Computed values

| Formula | Space group | Case | Theory | Remark | Result |
|---|---|---|---|---|---|
| H-saturated Si(100)-2×1 (two H per dimer, one on each Si) | - | band of the symmetric C-H stretch of CH2 bonded to C and Si (mixed with the C-H stretch of CH2 bonded to two C; one mode per cell) at the reacting site after the step Si-H* + Si(nPr)(OMe)3 → Si-Si(nPr)(OMe)2* + MeOH, lateral cell size 1.2 nm² | r²SCAN+rVV10 | the product may have lower forms | harmonic vibrational frequency 2995 1/cm; fundamental frequency in the Morse oscillator model 2864 1/cm; vibrational wavenumber in the harmonic approximation with hydrogen exchanged for deuterium 2178 1/cm |
| amorphous SiO2 with 4.1 OH/nm² | - | band of the rock of CH3 bonded to C (mixed with the C-C stretch of CH3 bonded to C; rock of CH3 bonded to N; the lower in wavenumber of 2 such; 2 modes per cell) at the reacting site after the step O-H* + O-Hf(NEtMe)3* → (O)2Hf(NEtMe)2* + HNEtMe (earlier: Hf(NEtMe)4 binds at O-H and loses NEtMe as HNEtMe), lateral cell size 1.5 nm² | rev-vdW-DF2 | such values missed their lab check in r2SCAN+rVV10; one small patch, and a learned potential made the glass; the product may have lower forms | intensity-weighted band center in the harmonic approximation 876 1/cm |
| hydroxylated monoclinic HfO2(-111), with 2.3 terminal OH and 2.3 bridging OH per nm² | - | band of the bend of OH bonded to two Hf (the higher in wavenumber of 2 such; one mode per cell) at the reacting site after the step O-H* + SiMe2(NMe2)2 → O-SiMe2(NMe2)* + HNMe2, 1.3 nm² cell | r²SCAN+rVV10 | such values missed their lab check in r2SCAN+rVV10; the product may have lower forms | harmonic vibrational frequency 934 1/cm; vibrational wavenumber in the harmonic approximation with hydrogen exchanged for deuterium 682 1/cm |
| β-Si3N4 | P63/m | Mg replacing Si, charge -1, Cs symmetry, local vibrational mode: the highest of 3, mostly of atoms other than the defect's Mg | r2SCAN | - | harmonic frequency 1215 1/cm |
| H-saturated Ge(100)-2×1 (two H per dimer, one on each Ge) | - | gain peak (mostly the antisymmetric C-H stretch of CH3 bonded to N; the higher in wavenumber of 2 such) in the infrared difference spectrum (after less before, reacting groups only, field normal to the surface, 20 cm-1 line width) of the step Ge-H* + Hf(NMe2)4 → Ge-Hf(NMe2)3* + HNMe2, lateral cell size 1.3 nm² | r²SCAN+rVV10 | the product may have lower forms | harmonic vibrational frequency 3078 1/cm |